B4 MgS | PBEsol | E − E$_{ZB}$: -9.37 meV atom⁻¹